wurtzite InN in P63mc, interstitial Fe, charge +2, 4 unpaired electrons, no free-carrier scattering, 1e20 defects/cm³ by HSE06 (partly with r2SCAN force constants) + T-matrix and Boltzmann transport (remark: the same calculation in r2SCAN missed its lab check on dopants that give free carriers; the defect's scattering is probably a little low; leaves out scattering by the defect's spin or reorientation) -> lattice thermal conductivity at 300 K (perpendicular to c) 55.3 W/(m K), lattice thermal conductivity at 300 K (along c) 56.4 W/(m K)
H atom adsorbed on Ir(111) at a N precoverage of 3.9 nm⁻², cell cross-section 1.03 nm^2 by optB88-vdW//rev-vdW-DF2 (remark: the same calculation in rev-vdW-DF2 missed its lab check on clean surfaces) -> formation energy (against H2(g)) -0.41 eV, change in adsorption energy from the clean surface (positive if weaker) 0.07 eV
GaN(10-10), starting from the clean surface, with 3.0 N per nm² each exchanged for 3 Br, reaction N(surface) + 3/2 Br2(g) → 3 Br(surface) + 1/2 N2(g), 0.99 nm^2 surface supercell by r2SCAN+rVV10 (remark: not checked against measurements; a rebuilt layer, which a real surface needn't reach) -> mean reaction energy (from zero up to this coverage) -4.58 eV
vapor-phase conversion of Ta(CH3)3Cl2 to Ta(N(CH3)2)(CH3)2Cl2 by ligand exchange with SiH3N(CH3)2 (byproduct SiH3CH3) by r2SCAN-D4//ωB97X-D3(BJ) (remark: not checked against measurements) -> reaction enthalpy at 298 K -81.8 kJ/mol
CH3CH(CH2)NCCH3 adsorbed on Co/Si-terminated CoSi2(110) by RPBE//rev-vdW-DF2 (remark: the same calculation in rev-vdW-DF2 missed its lab check) -> formation energy (against CH4(g), NH3(g) and H2(g)) 5.56 eV
the aqueous cleavage of the Si-N bond of Si(NH2)3-NH2 (a cluster model of silicon nitride) by acid hydrolysis with H3O⁺, 6 further explicit waters, etchant at 1 mol/L, associative path by PBE0-D3(BJ)/SMD//B3LYP-D4 (remark: this method missed its lab check; the change with temperature is unreliable; ωB97M-V's Si-N barriers are far below those from measured etch rates) -> log10 of the Eyring rate per bond in s⁻¹ (80 °C, 1 mol/L of etchant) 7.2, log10 of the Eyring rate per bond in s⁻¹ (160 °C, 1 mol/L of etchant) 8.7
non-crystalline In–Ga–Zn oxide with [In]:[Ga]:[Zn] = 1:2:1, O atom (bonded to 1 Ga and 3 Zn; 3.01 Å from the defect) at interstitial H (charge -1; as a hydroxyl; nearest metals In at 2.5 Å, Zn at 2.6 Å, In at 2.7 Å, In at 2.7 Å and Zn at 2.8 Å) by r2SCAN (remark: not checked against measurements; a learned potential made the glass; it may ionize in a larger cell; metals trap two of the electrons, and in HSE06 such forms are almost never as stable as charge +1; includes a lasting rearrangement of the glass; without the cell's charged background, about 0.2 eV higher per unit of positive charge; with the core hole its sign may differ) -> initial-state O 1s binding-energy shift (relative to its element's mean in the defect-free film) 0.15 eV, initial-state O 1s binding-energy shift (relative to the same atom without the defect) -0.17 eV
amorphous form of HfF4, ligand transfer F* + Al(C2H5)3 → C2H5* + AlF(C2H5)2, which hands C2H5 to a top Hf atom (originally bonded to 6 F), 1.39 nm^2 surface supercell by r2SCAN+rVV10 (remark: not checked against measurements; one site of one small amorphous model) -> adsorption energy before reaction (negative if bound) -1.52 eV, reaction energy (from the separated reactants to the separated products) 0.15 eV, reaction energy (from the separated reactants to the adsorbed products, before desorption) -1.88 eV, desorption energy of the gaseous product 2.04 eV
CH4* on Al/Ru-terminated RuAl(110) by RPBE//rev-vdW-DF2 (remark: the same calculation in rev-vdW-DF2 missed its lab check) -> adsorption energy (negative if bound) 0.13 eV
a-In-Ga-O (cation ratio In:Ga = 2:1), O atom (bonded to 2 In and 1 Ga; 2.82 Å from the defect) at an O vacancy (charge +2; the missing O was bonded to 4 In; nearest metals In at 2.1 Å, In at 2.2 Å, In at 2.4 Å, In at 2.7 Å and In at 3.2 Å) by r2SCAN (remark: not checked against measurements; a learned potential made the glass; without the cell's charged background, about 0.2 eV higher per unit of positive charge; with the core hole its sign may differ) -> initial-state O 1s binding-energy shift (relative to its element's mean in the defect-free film) 0.03 eV, initial-state O 1s binding-energy shift (relative to the same atom without the defect) 0.23 eV
bare (0001)-oriented Ru, band of the skeletal bend at C bonded to O and Ru (mixed with the skeletal bend at Ru bonded to C and 9 Ru; 2 modes per cell) at the reacting site after the step W(CO)6 → W(CO)5* + CO*, supercell cross-section 1.0 nm² by rev-vdW-DF2 (remark: such values missed their lab check in r2SCAN+rVV10; the product may have lower forms) -> harmonic wavenumber (intensity-weighted mean) 410 cm-1
N_O near the a-Al2O3/a-InGaZnO4 interface, 1.8 Å from interface 2 in a-InGaZnO4, coordinated by 2 In and 2 Zn by HISS (remark: one site in one model; a metastable level in HSE06; includes a wider rearrangement of the stack; not converged with the cell's size; the same calculation in HSE06 missed its lab check) -> transition level above valence band of amorphous InGaZnO4 (+2/+1) 2.07 eV
diffusion of the interstitial H along the Σ19 (331)[1-10] symmetric tilt grain boundary in diamond-cubic Si, with charge -1 by DD-PBE0 (remark: not checked against measurements; no finite-size charge correction; a filled level lies in the conduction band, so the defect's own charge may not be the cell's; its electronic state is unsure) -> migration barrier (along [11-6]) 0.92 eV, migration barrier in the easiest direction minus the bulk's -0.21 eV
Si3H8* → SiH3SiH2* + SiH3* step on a mixed Ru/Si-terminated CsCl-type RuSi(110) slab carrying 14.4 extra Si atoms per nm², cell cross-section 0.97 nm^2 by harmonic transition-state theory on RPBE//rev-vdW-DF2 (remark: the surface itself rearranges) -> log10 of the backward rate constant in s⁻¹ (300 °C, per site at unit coverages) -5.3
HfZrO4 in Pc, La on Hf's site next to Ti on Hf's site, polar orthorhombic phase, Hf and Zr in alternate (001) planes, charge 0, spin 1/2, about C1 symmetry, nucleus: Zr with 7 O at 2.03 to 2.24 Å, 3.21 Å from the atom with the most spin by HSE06 (remark: not checked against measurements; a lower, rearranged state exists) -> quadrupole coupling eQVzz/h of ⁹¹Zr -31.0 MHz, field-gradient asymmetry η 0.75
monoclinic hafnium oxide, Ca_Hf-N_O pair, charge state 0, total spin 1/2, O site with CN = 3 (avg. O–Hf 2.08 Å), point group ≈ C1 by DD-PBE0 on HSE06 geometries -> net spin on all the Ca atoms 0.03 electrons, net spin on all the Hf atoms 0.00 electrons, net spin on all the N atoms 0.71 electrons, net spin on all the O atoms 0.26 electrons
a-In-Ga-O (cation ratio In:Ga = 1:5), Ga atom (bonded to 4 O; 3.47 Å from the defect) at interstitial H (charge -1; as H on metal; nearest metals Ga at 1.6 Å, Ga at 2.9 Å, In at 3.4 Å, In at 3.4 Å and Ga at 3.5 Å) by HSE06 on r2SCAN geometries (remark: such values missed their lab check; a learned potential made the glass; usually not the lowest form at this charge) -> quadrupole coupling C_Q of ⁷¹Ga -16.9 MHz
In on Hf's site near the interface of amorphous HfO2 on amorphous In2O3, 5.4 Å into the amorphous HfO2 from interface 1, at a site bonded to 7 O, Fermi level at the VBM of amorphous In2O3, against tetragonal In and hcp Hf by r2SCAN (remark: one site in one model; not checked against measurements) -> formation energy (charge -1) 7.95 eV
a 3-atom Zn cluster on monolayer 1T-SnS2, unreacted with the surface by rev-vdW-DF2 (remark: the same calculation in r2SCAN+rVV10 missed its lab check; the flat form isn't level) -> energy of the heaped or upright form less the flat-lying form 0.00 eV
gas-phase dissociative ionization e⁻ + Co(CO)2(NO)(SMe2) → Co(CO)2(NO)⁺ + Me2S + 2 e⁻ by ωB97M-V//ωB97X-D3(BJ) (remark: not checked against measurements; far from the other functionals; spin-contaminated) -> thermochemical threshold energy at 0 K 8.32 eV
zinc-blende GaAs in F-43m, Cr on Ga's site, charge 0, spin 3/2, about C3v symmetry, nucleus: Ga with 4 As at 2.45 to 2.47 Å, 3.99 Å from the atom with the most spin, mean of 6 alike by r2SCAN on HSE06 geometries (remark: the isotropic part lacks core polarization; in a test radical the isotropic part was over 25% off the all-electron value) -> isotropic ⁶⁹Ga hyperfine coupling a 25.4 MHz, axial ⁶⁹Ga hyperfine coupling b (A∥ = a + 2b) 0.21 MHz
vacancy-compensated La-doped Pca2₁ Hf0.25Zr0.75O2, La on 6.25% of cation sites and vacancies on 1.56% of O sites, unstressed, a single quasi-random Zr23Hf7La2O63 supercell, uniform P reversal in which polar and spacer layers trade places by r2SCAN (remark: not checked against measurements) -> switching barrier 39.6 meV per formula unit, energy of the reversed state relative to the start, with the dopants left in place 24.0 meV per formula unit, spontaneous polarization (half the charge switched along c) 43.5 μC/cm²
initially unpassivated molybdenum (100) surface with bromine adsorbed to an areal density of 10.1 atoms/nm², reaction Br(g) → Br(surface), 0.79 nm^2 surface supercell by RPBE//r2SCAN+rVV10 (remark: r2SCAN+rVV10 missed its lab check; r2SCAN+rVV10's magnetism here may be an artefact) -> mean reaction energy (from zero up to this coverage) -2.91 eV
a-In-Ga-O (cation ratio In:Ga = 1:2), O atom (neighbours Ga at 1.84 Å (which has 4 O), Ga at 1.90 Å (4 O), Ga at 1.93 Å (4 O); 3.87 Å from the defect) at an O vacancy (charge +2; the missing O was bonded to 2 In and 1 Ga; nearest metals Ga at 2.2 Å, In at 2.5 Å, Ga at 2.5 Å, In at 2.9 Å and In at 3.5 Å), 1 eV line broadening, absolute energy scale set by the measured peak of ZnO by r2SCAN with half a core hole (remark: not checked against measurements; a learned potential made the glass) -> peak cross-section of the O K-edge absorption (1st of 4 peaks) 1.39 Mb, peak cross-section of the O K-edge absorption (2nd of 4 peaks) 1.05 Mb, peak cross-section of the O K-edge absorption (3rd of 4 peaks) 0.93 Mb, peak cross-section of the O K-edge absorption (4th of 4 peaks) 0.87 Mb
rock-salt magnesium oxide, point defect Tc_Mg, spin magnetic moments of 2 and 3 μB in charge states +3 and +2, respectively by DD-r2SCAN (remark: such values missed their lab check) -> vertical emission energy if radiative (electron capture at charge +3) 6.60 eV, vertical photoionization energy (hole release from charge +3) 2.02 eV
elementary step cyclo[CH(SiCl2)CHCHCHCH]* → cyclo[CH(SiCl)CHCHCHCH]* + Cl* on C54-type TiSi2(131) with mixed Si/Ti termination (lattice setting a < b < c) by rev-vdW-DF2 (remark: not checked against measurements) -> reaction energy (each species adsorbed separately) -0.51 eV
Ge_In near the a-HfO2/a-In3GaZn2O8 interface, 0.7 Å from interface 2 in a-In3GaZn2O8, coordinated by 6 O by HSE06 (remark: one site in one model; this method missed its lab check) -> effective correlation energy U (charge 0) -1.06 eV
β-silicon nitride, v_Si-H_i pair, spin magnetic moments of 1 and 0 μB in charge states 0 and -1, respectively by HISS (remark: such values missed their lab check) -> vertical emission energy if radiative (electron capture at charge 0) 3.98 eV, vertical photoionization energy (electron release from charge -1) 5.94 eV, vertical emission energy if radiative (hole capture at charge -1) 0.68 eV, vertical photoionization energy (hole release from charge 0) 2.64 eV
Zn_6 supported on bare W2N(001) with the tetragonal β-Mo2N structure, most stable three-dimensional or standing geometry by PBEsol (remark: the surface is metastable, as it has a lower form) -> shortest Zn-Zn distance within the cluster 2.50 Å, shortest distance to a surface N atom 2.16 Å, net Bader charge on the cluster -0.31 e, net Hirshfeld spin moment on the cluster 0.0 μB, adhesion energy against the free cluster frozen in this shape (positive if bound) 9.70 eV
O-vacancy–2H complex near the interface of an orthorhombic Hf0.5Zr0.5O2(100) layer on amorphous Al2O3, in the amorphous Al2O3, 0.7 Å away from interface 1 by r2SCAN (remark: one site in one model; a lower structure may be missing; not checked against measurements) -> binding energy (positive if bound) relative to 2 free H atoms (charge +2 before and after) 4.69 eV, binding energy (positive if bound) relative to 2 free H atoms (Fermi level at mid-gap of orthorhombic Hf0.5Zr0.5O2) 4.69 eV
cubic scandium oxide, Sn diffusing interstitially, path: the lowest for long-range travel, charge +4 by r2SCAN (remark: not checked against measurements) -> migration barrier 2.51 eV
hydrogenated amorphous silicon (a-Si:H) containing 10% hydrogen (H12Si108 supercell), reaction Si-Si + HCl → Si-Cl + H-Si of one molecule with one Si-Si bond, for cleavage of one 2.33 Å bond selected for a low saddle-point energy, between the attacked Si (bonded to 4 Si) and the leaving Si (bonded to 4 Si, at 89°, 111° and 134° to the bond) by PBE0-D3(BJ) on r2SCAN+rVV10 geometries (remark: barely checked against measurements; a learned potential made the glass; other bonds change too; some cells of the glass have a lower form; probably about 0.2 eV too low, to judge by coupled cluster on molecules) -> transition-state energy (relative to the free gas and the empty glass) 0.28 eV